Computed values

isolated neutral Ne–Te atom pair, head-on impact, CM-frame energies, lowest electronic state obtained / scalar-relativistic CCSD(T) (remark: not checked against measurements) / r_min(E = 1000 eV) 0.503 Å / r_min(E = 3000 eV) 0.3334 Å
an isolated pair of neutral Fe and Cu atoms, lowest electronic state found, head-on collision, by centre-of-mass energy / scalar-relativistic Hartree-Fock (remark: not checked against measurements) / r_min(E = 3 eV) 1.818 Å / r_min(E = 10 eV) 1.506 Å / r_min(E = 30 eV) 1.238 Å / r_min(E = 100 eV) 0.960 Å / r_min(E = 300 eV) 0.728 Å / r_min(E = 1000 eV) 0.525 Å
isolated neutral Si–V atom pair, head-on impact, CM-frame energies, lowest electronic state obtained / scalar-relativistic CCSD(T) (remark: not checked against measurements) / r_min(E = 1 eV) 1.706 Å / r_min(E = 3 eV) 1.600 Å / r_min(E = 10 eV) 1.400 Å / r_min(E = 30 eV) 1.166 Å / r_min(E = 100 eV) 0.917 Å / r_min(E = 300 eV) 0.673 Å
isolated neutral S–Hf atom pair, head-on impact, CM-frame energies, lowest electronic state obtained / scalar-relativistic CCSD(T) (remark: not checked against measurements; lacks spin-orbit coupling, which matters here) / r_min(E = 1 eV) 1.662 Å / r_min(E = 3 eV) 1.617 Å / r_min(E = 10 eV) 1.500 Å / r_min(E = 30 eV) 1.315 Å / r_min(E = 300 eV) 0.810 Å
isolated neutral C–N atom pair, head-on impact, CM-frame energies, lowest electronic state obtained / scalar-relativistic Hartree-Fock (remark: not checked against measurements) / r_min(E = 1000 eV) 0.2048 Å / r_min(E = 3000 eV) 0.1088 Å
isolated neutral Fe–Bi atom pair, head-on impact, CM-frame energies, lowest electronic state obtained / scalar-relativistic LDA (remark: not checked against measurements; lacks spin-orbit coupling, which matters here) / r_min(E = 1 eV) 1.853 Å / r_min(E = 3 eV) 1.775 Å / r_min(E = 10 eV) 1.620 Å / r_min(E = 30 eV) 1.412 Å / r_min(E = 100 eV) 1.147 Å
isolated neutral Ba–La atom pair, head-on impact, CM-frame energies, lowest electronic state obtained / scalar-relativistic PBE0 (remark: not checked against measurements) / r_min(E = 1000 eV) 0.750 Å / r_min(E = 3000 eV) 0.538 Å
isolated neutral In–La atom pair, head-on impact, CM-frame energies, lowest electronic state obtained / scalar-relativistic MP2 (remark: not checked against measurements) / r_min(E = 1 eV) 2.278 Å / r_min(E = 3 eV) 2.126 Å / r_min(E = 10 eV) 1.878 Å / r_min(E = 30 eV) 1.597 Å / r_min(E = 100 eV) 1.268 Å / r_min(E = 300 eV) 0.999 Å
an isolated pair of neutral Y and Tl atoms, lowest electronic state found, head-on collision, by centre-of-mass energy / scalar-relativistic CCSD(T) (remark: not checked against measurements) / r_min(E = 300 eV) 0.983 Å / r_min(E = 1000 eV) 0.733 Å / r_min(E = 3000 eV) 0.532 Å
isolated neutral Fe–Sn atom pair, head-on impact, CM-frame energies, lowest electronic state obtained / scalar-relativistic PBE0 (remark: not checked against measurements) / r_min(E = 1 eV) 1.930 Å / r_min(E = 3 eV) 1.822 Å / r_min(E = 10 eV) 1.623 Å / r_min(E = 30 eV) 1.382 Å / r_min(E = 100 eV) 1.105 Å / r_min(E = 300 eV) 0.851 Å
isolated neutral Cl–Zn atom pair, head-on impact, CM-frame energies, lowest electronic state obtained / scalar-relativistic CCSD(T) (remark: not checked against measurements) / r_min(E = 1000 eV) 0.4984 Å / r_min(E = 3000 eV) 0.331 Å
isolated neutral Fe–Cs atom pair, head-on impact, CM-frame energies, lowest electronic state obtained / scalar-relativistic r2SCAN (remark: not checked against measurements) / r_min(E = 1 eV) 2.108 Å / r_min(E = 3 eV) 1.895 Å / r_min(E = 10 eV) 1.621 Å / r_min(E = 30 eV) 1.373 Å / r_min(E = 100 eV) 1.096 Å / r_min(E = 300 eV) 0.865 Å
isolated neutral Ge–Pt atom pair, head-on impact, CM-frame energies, lowest electronic state obtained / scalar-relativistic r2SCAN (remark: not checked against measurements) / r_min(E = 1000 eV) 0.674 Å / r_min(E = 3000 eV) 0.4987 Å
isolated neutral Ag–Re atom pair, head-on impact, CM-frame energies, lowest electronic state obtained / scalar-relativistic ωB97M-V (remark: not checked against measurements) / r_min(E = 300 eV) 0.967 Å / r_min(E = 1000 eV) 0.733 Å / r_min(E = 3000 eV) 0.540 Å
isolated neutral H–Ga atom pair, head-on impact, CM-frame energies, lowest electronic state obtained / scalar-relativistic LDA (remark: not checked against measurements) / r_min(E = 1 eV) 1.075 Å / r_min(E = 3 eV) 1.001 Å / r_min(E = 10 eV) 0.848 Å / r_min(E = 30 eV) 0.652 Å / r_min(E = 100 eV) 0.4355 Å / r_min(E = 300 eV) 0.2863 Å
isolated neutral Ir–Bi atom pair, head-on impact, CM-frame energies, lowest electronic state obtained / scalar-relativistic LDA (remark: not checked against measurements) / r_min(E = 300 eV) 1.053 Å / r_min(E = 1000 eV) 0.800 Å / r_min(E = 3000 eV) 0.601 Å